formula & space group & system & theory & hole conductivity effective mass (directional harmonic mean) [m₀] \\
\hline
tetragonal lithium calcium silicate & I-42m & P = 7.5 GPa & DFT (PBE) & 1.775 \\
In3AlGa2N6 & P31m & +3% uniaxial strain along [0001] & revPBE+D3(BJ) & 0.220 \\
monoclinic SnSi2O6 & C2 & lattice fixed to that of GeSi2O6 & mBJ & 3.008 \\
orthorhombic SnGeS2 & Pmc21 & - & SCAN & 0.560 \\